Simulation summary

According to r2SCAN+rVV10 and r2SCAN, CsTmZnTe₃ (space group Cmcm, no. 63) has a band center of the strongest IR absorption of 105 cm-1, an absolute infrared intensity of the most intense band of 225 km/mol, an IR intensity summed over all modes of 759 km/mol and a highest longitudinal-optic (LO) polar mode frequency of 200 cm-1.